Computed values

At the DFT-r2SCAN level, Y6SiSe2S3 (space group C2/m) shows an elastic tensor component C44 of 71.7 GPa, an elastic tensor component C55 of 71.8 GPa, an elastic tensor component C66 of 53.1 GPa, an elastic tensor component C15 of -23.1 GPa, an elastic tensor component C25 of 23.0 GPa and an elastic tensor component C35 of 0.4 GPa.
According to r2SCAN+U+rVV10, RbTlCoI4 (space group P21/m) has an energy above the convex hull of 7 meV/atom, a density ρ of 5.06 g/cm3 and an E_form (SOC) of -0.787 eV atom⁻¹.